First-principles data

We ran r2SCAN on MgSc [Pmmn, orthorhombic] and found that its occupation n_3d per Sc atom is 2.0 and its DOS-weighted average of E − E_F over occupied Sc 3d states is -0.83 eV.

When Ag2N4H12SO4 [P-42_1c, tetragonal] is calculated with r2SCAN+rVV10, the occupation n_4d per Ag atom is 9.8, the centroid of the occupied Ag 4d PDOS (E_VBM = 0) is -2.70 eV, the occupation n_2p per O atom is 4.9, the centroid of the occupied O 2p PDOS (E_VBM = 0) is -3.86 eV, the occupation n_2p per N atom is 4.4 and the centroid of the occupied N 2p PDOS (E_VBM = 0) is -6.02 eV.

We ran r2SCAN+rVV10 on BaAl3Br12 [R3c] and found that its occupation n_5p per Ba atom is 6.0, its DOS-weighted average of E − E_F over occupied Ba 5p states is -11.27 eV, its occupation n_3p per Al atom is 1.5, its occupation n_4p per Br atom is 5.4 and its DOS-weighted average of E − E_F over occupied Br 4p states is -1.25 eV.

When Ag4Ba2GeSb3 [P-4m2, tetragonal] is calculated with r2SCAN+rVV10, the occupation n_4p per Ge atom is 3.0, the DOS-weighted average of E − E_F over occupied Ge 4p states is -2.57 eV, the occupation n_5s per Sb atom is 1.7, the DOS-weighted average of E − E_F over occupied Sb 5s states is -9.36 eV, the occupation n_5p per Sb atom is 4.2 and the DOS-weighted average of E − E_F over occupied Sb 5p states is -2.55 eV.

When SnAl3In2Sr5 [P-6m2, hexagonal] is calculated with r2SCAN, the occupation n_5s per Sn atom is 1.7, the DOS-weighted average of E − E_F over occupied Sn 5s states is -6.62 eV, the occupation n_5p per Sn atom is 4.1 and the DOS-weighted average of E − E_F over occupied Sn 5p states is -1.16 eV.

We ran r2SCAN on Tl3Al2F9 [R-3c] and found that its occupation n_6s per Tl atom is 1.9, its centroid of the occupied Tl 6s PDOS (E_VBM = 0) is -1.33 eV, its occupation n_6p per Tl atom is 0.4, its centroid of the occupied Tl 6p PDOS (E_VBM = 0) is -2.99 eV, its occupation n_3p per Al atom is 0.5 and its centroid of the occupied Al 3p PDOS (E_VBM = 0) is -4.06 eV.

When tellurium disulfide (TeS2) [P-3m1, trigonal] is calculated with r2SCAN+rVV10, the occupation n_5s per Te atom is 2.0, the centroid of the occupied Te 5s PDOS (E_VBM = 0) is -11.30 eV, the occupation n_5p per Te atom is 3.0, the occupation n_3p per S atom is 4.5 and the centroid of the occupied S 3p PDOS (E_VBM = 0) is -2.76 eV.

We ran r2SCAN on CuNiCo4S8 [F-43m] and found that its occupation n_3p per S atom is 4.5 and its DOS-weighted average of E − E_F over occupied S 3p states is -4.21 eV.

We ran r2SCAN on Cu5Pd6Co [Immm, orthorhombic] and found that its occupation n_3d per Co atom is 7.5, its DOS-weighted average of E − E_F over occupied Co 3d states is -2.95 eV, its occupation n_4d per Pd atom is 9.5, its DOS-weighted average of E − E_F over occupied Pd 4d states is -2.64 eV, its occupation n_3d per Cu atom is 9.8 and its DOS-weighted average of E − E_F over occupied Cu 3d states is -2.03 eV.

When Sn2La4N [P2_1/m, monoclinic] is calculated with r2SCAN, the occupation n_5p per Sn atom is 3.1, the DOS-weighted average of E − E_F over occupied Sn 5p states is -1.49 eV, the occupation n_2p per N atom is 3.7 and the DOS-weighted average of E − E_F over occupied N 2p states is -3.59 eV.

We ran r2SCAN on Pt6Co3La14 [P3m1, trigonal] and found that its occupation n_5d per Pt atom is 8.9 and its DOS-weighted average of E − E_F over occupied Pt 5d states is -3.57 eV.

When In3Y5La [P6_3/mcm, hexagonal] is calculated with r2SCAN, the occupation n_5d per La atom is 2.4, the DOS-weighted average of E − E_F over occupied La 5d states is -1.28 eV, the occupation n_4f per La atom is 0.1, the DOS-weighted average of E − E_F over occupied La 4f states is -0.76 eV, the occupation n_4d per Y atom is 2.0 and the DOS-weighted average of E − E_F over occupied Y 4d states is -1.40 eV.

We ran r2SCAN on LuRuGe [Pnma] and found that its occupation n_4s per Ge atom is 1.3, its DOS-weighted average of E − E_F over occupied Ge 4s states is -9.23 eV, its occupation n_4p per Ge atom is 2.8 and its DOS-weighted average of E − E_F over occupied Ge 4p states is -3.32 eV.

When SnGa3Rh2Ca2 [Cm, monoclinic] is calculated with r2SCAN, the occupation n_4d per Rh atom is 8.6, the DOS-weighted average of E − E_F over occupied Rh 4d states is -2.45 eV, the occupation n_4s per Ga atom is 1.3, the DOS-weighted average of E − E_F over occupied Ga 4s states is -6.42 eV, the occupation n_4p per Ga atom is 2.3 and the DOS-weighted average of E − E_F over occupied Ga 4p states is -2.78 eV.

When Cu4Sc2As5 [I4/mmm, tetragonal] is calculated with r2SCAN, the occupation n_3d per Sc atom is 1.9, the DOS-weighted average of E − E_F over occupied Sc 3d states is -2.52 eV, the occupation n_3d per Cu atom is 9.7, the DOS-weighted average of E − E_F over occupied Cu 3d states is -3.12 eV, the occupation n_4s per As atom is 1.7 and the DOS-weighted average of E − E_F over occupied As 4s states is -11.32 eV.

We ran r2SCAN+U+rVV10 on CoSb2S2O4F12 [P-1, triclinic] and found that its occupation n_3d per Co atom is 7.1, its centroid of the occupied Co 3d PDOS (E_VBM = 0) is -2.03 eV, its occupation n_5s per Sb atom is 0.6, its centroid of the occupied Sb 5s PDOS (E_VBM = 0) is -8.52 eV, its occupation n_5p per Sb atom is 0.8 and its centroid of the occupied Sb 5p PDOS (E_VBM = 0) is -5.20 eV.

We ran r2SCAN on SnAgZr [Pnma, orthorhombic] and found that its occupation n_5p per Sn atom is 3.2 and its DOS-weighted average of E − E_F over occupied Sn 5p states is -3.23 eV.

When Co2LaGeP [I4mm, tetragonal] is calculated with r2SCAN, the occupation n_4s per Ge atom is 1.4, the DOS-weighted average of E − E_F over occupied Ge 4s states is -9.15 eV, the occupation n_4p per Ge atom is 2.9, the DOS-weighted average of E − E_F over occupied Ge 4p states is -3.33 eV, the occupation n_3p per P atom is 3.7 and the DOS-weighted average of E − E_F over occupied P 3p states is -4.44 eV.

When AmAgFr2Cl6 [Fm-3m, cubic] is calculated with r2SCAN+rVV10, the occupation n_4d per Ag atom is 9.9, the centroid of the occupied Ag 4d PDOS (E_VBM = 0) is -2.26 eV, the occupation n_6d per Am atom is 1.9, the occupation n_5f per Am atom is 6.3, the centroid of the occupied Am 5f PDOS (E_VBM = 0) is -0.78 eV and the occupation n_3p per Cl atom is 5.5.

When ZrCu3Si2 [C2/m] is calculated with r2SCAN, the occupation n_4d per Zr atom is 3.3, the DOS-weighted average of E − E_F over occupied Zr 4d states is -2.56 eV, the occupation n_3d per Cu atom is 9.7, the DOS-weighted average of E − E_F over occupied Cu 3d states is -3.87 eV, the occupation n_3p per Si atom is 3.3 and the DOS-weighted average of E − E_F over occupied Si 3p states is -4.04 eV.

We ran r2SCAN on Ga4Se3 [Pnnm, orthorhombic] and found that its occupation n_4s per Ga atom is 1.3, its centroid of the occupied Ga 4s PDOS (E_VBM = 0) is -5.42 eV, its occupation n_4p per Ga atom is 1.6, its occupation n_4p per Se atom is 4.4 and its centroid of the occupied Se 4p PDOS (E_VBM = 0) is -3.07 eV.

We ran r2SCAN on La2Ru3RhGe4 [P-4m2] and found that its occupation n_4d per Rh atom is 8.3, its DOS-weighted average of E − E_F over occupied Rh 4d states is -2.93 eV, its occupation n_4s per Ge atom is 1.3, its DOS-weighted average of E − E_F over occupied Ge 4s states is -9.24 eV, its occupation n_4p per Ge atom is 2.7 and its DOS-weighted average of E − E_F over occupied Ge 4p states is -3.42 eV.

We ran r2SCAN+U on wilhelmkleinite (ZnFe2As2O10H2) and found that its occupation n_3d per Zn atom is 9.9, its centroid of the occupied Zn 3d PDOS (E_VBM = 0) is -3.90 eV, its occupation n_3d per Fe atom is 5.6, its centroid of the occupied Fe 3d PDOS (E_VBM = 0) is -5.51 eV, its occupation n_1s per H atom is 0.3 and its centroid of the occupied H 1s PDOS (E_VBM = 0) is -5.58 eV.

When U3PbK4O12 [Im-3m, cubic] is calculated with r2SCAN, the occupation n_6d per U atom is 1.7, the centroid of the occupied U 6d PDOS (E_VBM = 0) is -3.52 eV, the occupation n_5f per U atom is 2.5, the centroid of the occupied U 5f PDOS (E_VBM = 0) is -2.32 eV, the occupation n_2p per O atom is 4.6 and the centroid of the occupied O 2p PDOS (E_VBM = 0) is -2.50 eV.

We ran r2SCAN on Ru5VSc2Si2 [P4/mbm, tetragonal] and found that its occupation n_3d per Sc atom is 1.8, its DOS-weighted average of E − E_F over occupied Sc 3d states is -2.07 eV, its occupation n_3d per V atom is 3.7, its DOS-weighted average of E − E_F over occupied V 3d states is -2.26 eV, its occupation n_4d per Ru atom is 7.5 and its DOS-weighted average of E − E_F over occupied Ru 4d states is -2.51 eV.

We ran r2SCAN on Sn3PdRu2Sc3 [P-62m, hexagonal] and found that its occupation n_3d per Sc atom is 1.8, its DOS-weighted average of E − E_F over occupied Sc 3d states is -1.88 eV, its occupation n_4d per Ru atom is 7.6, its DOS-weighted average of E − E_F over occupied Ru 4d states is -1.77 eV, its occupation n_4d per Pd atom is 9.3 and its DOS-weighted average of E − E_F over occupied Pd 4d states is -3.85 eV.

When PdSr2Ge [R3m, rhombohedral] is calculated with r2SCAN+rVV10, the occupation n_4d per Pd atom is 9.5, the DOS-weighted average of E − E_F over occupied Pd 4d states is -3.23 eV, the occupation n_4s per Ge atom is 1.6, the DOS-weighted average of E − E_F over occupied Ge 4s states is -8.38 eV, the occupation n_4p per Ge atom is 3.7 and the DOS-weighted average of E − E_F over occupied Ge 4p states is -2.17 eV.

We ran r2SCAN on Hf2FeAl3 [R-3m] and found that its occupation n_5d per Hf atom is 3.1, its DOS-weighted average of E − E_F over occupied Hf 5d states is -1.85 eV, its occupation n_3d per Fe atom is 6.7, its DOS-weighted average of E − E_F over occupied Fe 3d states is -2.43 eV, its occupation n_3p per Al atom is 2.4 and its DOS-weighted average of E − E_F over occupied Al 3p states is -3.44 eV.

When Al4Ag5Ca2 [Fmmm, orthorhombic] is calculated with r2SCAN, the occupation n_4d per Ag atom is 9.8, the DOS-weighted average of E − E_F over occupied Ag 4d states is -5.51 eV, the occupation n_3p per Al atom is 2.7 and the DOS-weighted average of E − E_F over occupied Al 3p states is -2.80 eV.

When Co2CuGa3 [P4/mmm] is calculated with r2SCAN, the occupation n_4p per Ga atom is 2.4 and the DOS-weighted average of E − E_F over occupied Ga 4p states is -4.65 eV.

We ran r2SCAN+U on Mn9Ca2O13 [P-1, triclinic] and found that its occupation n_3d per Mn atom is 5.1, its DOS-weighted average of E − E_F over occupied Mn 3d states is -4.06 eV, its occupation n_2p per O atom is 5.2 and its DOS-weighted average of E − E_F over occupied O 2p states is -4.45 eV.

When Sc2Cu2Ga [P4/mbm] is calculated with r2SCAN, the occupation n_4p per Ga atom is 2.8 and the DOS-weighted average of E − E_F over occupied Ga 4p states is -2.41 eV.